We ran r2SCAN ΔSCF on r2SCAN+rVV10 geometries on a surface Hf atom (bonded to 6 O, and to O of the adsorbate; 1.5 Å below the adsorbate-free surface's top heavy atom) beside the adsorbed product of the step O-H* + O-MoO2Cl* → (O)2MoO2* + HCl (earlier: MoO2Cl2 binds at O-H and loses Cl as HCl) on hydroxylated monoclinic HfO2(-111), with 2.3 terminal OH and 2.3 bridging OH per nm² (coverage 0.76 per nm²) (remark: its lab check passed, but had no case like this; its calibration, in a metal, may not carry over; the product may have lower forms; less sure for a transition metal in a compound) and found that its Hf 4f7/2 BE (vs. E_vac of the adsorbate-free surface, one-point calibration to experiment) is 21.40 eV.